DFT results

r²SCAN predicts that Li2Mg2PdCuSn2 [P-4m2] has an absorption cross section per unit volume of a small sphere in water from 400 to 700 nm of 6.3 μm²/μm³ and an absorption cross section per unit volume of a small sphere in water from 700 to 1350 nm of 12 μm²/μm³.
r²SCAN gives Pt2Rh6Ta [C2/m, No. 12] an absorption cross section per unit volume of a small sphere in water from 400 to 700 nm of 9.1 μm²/μm³ and an absorption cross section per unit volume of a small sphere in water from 700 to 1350 nm of 2.2 μm²/μm³.
r²SCAN gives A15 PtTa3 an absorption cross section per unit volume of a small sphere in water from 400 to 700 nm of 9.4 μm²/μm³ and an absorption cross section per unit volume of a small sphere in water from 700 to 1350 nm of 3.3 μm²/μm³.
r²SCAN predicts that AsRhV6 [Pm-3, No. 200] has an absorption cross section per unit volume of a small sphere in water from 400 to 700 nm of 10 μm²/μm³ and an absorption cross section per unit volume of a small sphere in water from 700 to 1350 nm of 2.3 μm²/μm³.
r²SCAN predicts that CrTa12 [R-3m, No. 166] has an absorption cross section per unit volume of a small sphere in water from 400 to 700 nm of 11 μm²/μm³ and an absorption cross section per unit volume of a small sphere in water from 700 to 1350 nm of 3.1 μm²/μm³.
r²SCAN gives Al2Mg5 [Ibam, No. 72] an absorption cross section per unit volume of a small sphere in water from 400 to 700 nm of 6.4 μm²/μm³ and an absorption cross section per unit volume of a small sphere in water from 700 to 1350 nm of 2.0 μm²/μm³.
r²SCAN gives As2BaPd5 [Immm, No. 71] an absorption cross section per unit volume of a small sphere in water from 400 to 700 nm of 20 μm²/μm³ and an absorption cross section per unit volume of a small sphere in water from 700 to 1350 nm of 8.6 μm²/μm³.
r²SCAN predicts that B4Rh4Th [P42/nmc, No. 137] has an absorption cross section per unit volume of a small sphere in water from 400 to 700 nm of 15 μm²/μm³ and an absorption cross section per unit volume of a small sphere in water from 700 to 1350 nm of 6.0 μm²/μm³.
r²SCAN gives Ca12PtZn6 [Im-3] an absorption cross section per unit volume of a small sphere in water from 400 to 700 nm of 44 μm²/μm³ and an absorption cross section per unit volume of a small sphere in water from 700 to 1350 nm of 5.6 μm²/μm³.
r²SCAN gives Ag2AlBa2 [C2/c, No. 15] an absorption cross section per unit volume of a small sphere in water from 400 to 700 nm of 31 μm²/μm³ and an absorption cross section per unit volume of a small sphere in water from 700 to 1350 nm of 4.9 μm²/μm³.
r2SCAN+U predicts that NiO3Y [R-3c, No. 167] has an absorption cross section per unit volume of a small sphere in water from 400 to 700 nm of 17 μm²/μm³ and an absorption cross section per unit volume of a small sphere in water from 700 to 1350 nm of 16 μm²/μm³.
r²SCAN gives C2HoW [Pnma, No. 62] an absorption cross section per unit volume of a small sphere in water from 400 to 700 nm of 14 μm²/μm³ and an absorption cross section per unit volume of a small sphere in water from 700 to 1350 nm of 6.9 μm²/μm³.
r²SCAN predicts that ScNb2Ge2 [P4/mbm] has an absorption cross section per unit volume of a small sphere in water from 400 to 700 nm of 12 μm²/μm³ and an absorption cross section per unit volume of a small sphere in water from 700 to 1350 nm of 4.5 μm²/μm³.
r²SCAN predicts that Ag2Zn5Ga4 [C2/m] has an absorption cross section per unit volume of a small sphere in water from 400 to 700 nm of 6.2 μm²/μm³ and an absorption cross section per unit volume of a small sphere in water from 700 to 1350 nm of 1.7 μm²/μm³.
r²SCAN gives FeGa2MgRh4 [P4/mmm, No. 123] an absorption cross section per unit volume of a small sphere in water from 400 to 700 nm of 12 μm²/μm³ and an absorption cross section per unit volume of a small sphere in water from 700 to 1350 nm of 4.7 μm²/μm³.
r²SCAN predicts that AuBa2In5 [Cmcm, No. 63] has an absorption cross section per unit volume of a small sphere in water from 400 to 700 nm of 15 μm²/μm³ and an absorption cross section per unit volume of a small sphere in water from 700 to 1350 nm of 4.8 μm²/μm³.